Computed values

1. diffusion of the O interstitial or interstitialcy along the Σ17 (410)[001] symmetric tilt grain boundary in rock-salt TiN: r2SCAN meta-GGA (remark: not checked against measurements) segregation energy referenced to the identical defect in bulk TiN (negative values favor segregation) -6.03 eV